Computed values

bare Mo(110), ordered monolayer of the thiol C4H10S (R-SH → RS* + ½ H2, R = butyl), 3.58 molecules per nm², 1 per cell | optB88-vdW on rev-vdW-DF2 geometries (remark: not checked against measurements) | energy change per molecule on reaction of the gas with the uncoated surface (negative if energy is released): -2.84 eV
amorphous SiO$_{2}$ after drying, with exposed, strained Si and a free OH coverage of 1.4 per nm², reaction SnCl4 → SnCl3* + Cl* (opening one of the surface's Si-O bonds), in-plane cell area 1.45 nm² | r2SCAN+rVV10 (remark: this method missed its lab check on barriers; an unconfirmed saddle; one patch of a glass that a learned potential made; the slab has a lower form) | activation barrier from the adsorbed state: 0.61 eV | E$_{TS}$ relative to the separated reactants: -0.28 eV